Calculations on Mn$_5$La$_{12}$C$_{15}$ (P$\bar{6}$2m) with r²SCAN yield a second-order elastic constant C$_{11}$ of 196 GPa, a second-order elastic constant C$_{12}$ of 61.2 GPa, a second-order elastic constant C$_{13}$ of 42.6 GPa, a second-order elastic constant C$_{33}$ of 188 GPa and a second-order elastic constant C$_{44}$ of 30.9 GPa. Calculations on In$_5$Au$_2$Ba (C2/m) with r²SCAN yield an ε$_1$ at 633 nm of -16 and an imaginary part of the dielectric function at 633 nm of 27. Calculations on MnYGe (P4/nmm) with r²SCAN yield an opaque-surface solar absorptance α$_{sol}$ of 51 %, a visible light transmittance of a 10 nm film of 26 %, a hyperbolic spectral bandwidth Δ(ħω) of 0.00 eV and a mean imaginary part of the interband dielectric function from 800 to 2500 nm of 22. With r²SCAN, we obtain for Zn$_4$Ag$_3$Mg (Immm) a G of 24.0 GPa, a Young's modulus E of 66.3 GPa, a Poisson ratio of 0.38, a D$_{calc}$ of 8.03 g/cc, an incompressibility K of 91.5 GPa and a universal anisotropy index (5G_V/G$_R$ + K$_V$/K$_R$ − 6) of 7.9. Calculations on ordered Ba$_{0.5}$Sr$_{0.5}$S (P6$_3$/mmc) with r2SCAN+rVV10 yield an atomic volume of 29.6 A^3/atom. Calculations on Sn$_2$Cu$_2$La$_3$ (Immm) with r²SCAN yield a d ln M/d ln V of -1.47 and an incompressibility K of 59.6 GPa. With r²SCAN, we obtain for Nb4CoNi (I422) a worst-axis ρ$_{0λ}$ of 12.3 ×10⁻¹⁶ Ω m². With HSE06, we obtain for VFeP (Pnma) a computed E$_{gap}$ of 0.00 eV. With r²SCAN, we obtain for Dy4PdGa12 (Im-3m) a mean Bader basin volume V$_{Bader}$ of Dy of 16.7 Å³, a mean Bader basin volume V$_{Bader}$ of Pd of 20.6 Å³ and a mean Bader basin volume V$_{Bader}$ of Ga of 18.8 Å³. Calculations on TaW3 (Cmmm) with r²SCAN yield a computed E$_{gap}$ of 0.00 eV. Calculations on Cs$_2$SHI (P2$_1$/m) with r2SCAN with spin–orbit coupling yield a VB spin splitting of 0.00 meV, a coefficient α of the SOC-induced valence-band spin splitting of 0.00 eV Å, a conduction-band spin splitting of 0.00 meV and a spin-splitting parameter α of the conduction band of 0.00 eV Å. With r2SCAN+rVV10, we obtain for Cs4P3 (Cmcm) a hole effective mass along the a axis of 3.0 m₀, a hole effective mass along the c axis of 3.1 m₀ and a hole effective mass along [010] of 6.2 m₀.